Simulation summary

r2SCAN ΔSCF on HSE06 geometries predicts that a Si atom (bonded to 3 Si at 2.34 to 2.35 Å; 0.0 Å from the defect's centre; 0.7 Å into the Si from the interface) at a Si dangling bond (backed by three Si, a model of the Pb1 centre) (charge -1; 0.7 Å into the Si from the interface) in a stack of SiO2/Si(001) (model 3) (remark: atoms' shifts narrowly missed their lab check; one small model of the interface; the frozen core made Si's shifts 12% too large in test molecules) has a core-level Si 2p binding-energy shift (relative to the same atom without the defect) of -1.64 eV.